Computed values

Crystal; Symmetry; Theory; Result
TiVO4; C2/m; LDA; largest spin moment on one atom 0.863 μB
HoSb2O4I; P4/mmm; PBEsol+SOC; "largest spin moment on one atom 3.697 μB; largest orbital moment on one atom, in size 3.165 μB"